Computed values

- cubic thallium lead iodide (Pm$\bar{3}$m), at p = 4 GPa: rVV10 hole eff. mass (directional harmonic avg.) 0.059 m_0
- rhombohedral Ga$_{2}$AlN$_{3}$ (R3), (0001) in-plane biaxial strain of +2.4%, no out-of-plane cell relaxation: DFT (PBE) average nearest-neighbor distance 1.958 Å, shortest Ga nearest-neighbour distance 1.980 Å, distance from Ga to its farthest first-shell neighbor 2.021 Å
- wurtzite gallium antimonide (P6$_{3}$mc), constrained to the AlSb lattice: PET-OMat-S (machine-learned potential) G$_{VRH}$ 27.17 GPa, Hill-averaged Young's modulus 66.96 GPa, elastic tensor component C$_{11}$ 80.52 GPa, elastic tensor component C$_{12}$ 26.85 GPa, elastic tensor component C$_{13}$ 17.45 GPa, elastic tensor component C$_{33}$ 90.64 GPa [measured: unstrained GaSb (F-43m): shear modulus = 34 GPa (polycrystal, 298 K), Young's modulus = 85 GPa (polycrystal, 298 K)]
- orthorhombic HfZr$_{2}$TiO$_{8}$ (C222), +2% (001) biaxial strain: r2SCAN meta-GGA electron effective mass 1.01 m_0
- rhombohedral Ag$_{2}$Cu$_{3}$NiSn$_{2}$ (R3m), at p = 4.5 GPa: AM05 DOS near E$_{F}$ (about ±0.2 eV) 0.333 states/eV per atom
- trigonal Cu$_{5}$ZnO$_{6}$ (P$\bar{3}$m1): DFT (PBE) (remark: doubtful: it includes the strain energy of another functional's geometry) E$_{form}$ -0.56 eV/atom
- rhombohedral Hf$_{2}$Ti$_{2}$C$_{3}$N (R3m): PET-MAD-S 1.6 (machine-learned potential) G$_{VRH}$ 176.9 GPa, Hill-averaged Young's modulus 422.0 GPa, elastic tensor component C$_{11}$ 465.4 GPa, elastic tensor component C$_{12}$ 114.8 GPa, elastic tensor component C$_{13}$ 116.5 GPa, elastic tensor component C$_{33}$ 434.9 GPa
- SrHfO3 (Imma), -1.5% biaxial strain in the (001) plane: WC strain-induced change in total energy 5.964 meV per atom, avg. in-plane stress (+ = tension) -4.772 GPa
- trigonal PbMgSe$_{2}$ (P3m1): DFT-LDA cell volume per atom 30.6 A^3/atom
- tetragonal Tl$_{2}$LiBiCl$_{6}$ (P4/mmm): DFT (PBEsol) cell volume per atom 28.8 A^3/atom
- trigonal Li$_{2}$ClI (P3m1): PET-MAD-S 1.6 (machine-learned potential) frequency of the lowest Γ-point optical mode (negative values denote imaginary frequencies) 59.44 cm-1
- hexagonal VNbN$_{2}$ (P6$_{3}$/mmc): AM05 DOS near E$_{F}$ (about ±0.2 eV) 0.302 states/eV per atom